Calculations on an interstitial H2 molecule in amorphous In-Ga-Zn oxide (In:Ga:Zn = 4:2:3) (mean over sites beside voids) with HSE (remark: a learned potential made the glass; not checked against measurements) yield a lowest single-hop barrier for H<sub>2</sub> dissociation into a metal-bound H and a hydroxyl in charge state 0 of 0.46 eV and a lowest activation barrier ΔE‡ for single-step H<sub>2</sub> migration (charge 0) of 1.47 eV.
With one-shot HSE06 on r2SCAN+rVV10 orbitals and geometries, we obtain for an unsupported (100) nanosheet comprising 12 cationic layers of t-HfO<sub>2</sub> (P42/nmc) (indexed on a 3.6 × 3.6 × 5.2 Å cell, bare) (remark: this method missed its lab check; it may have no barrier to the lower form; only metastable; the k-mesh can miss a band edge) an IE from the bulk valence band edge (higher-E<sub>vac</sub> face) of 7.87 eV and a bulk-based ionization potential (IP) of the surface with lower E<sub>vac</sub> of 6.91 eV.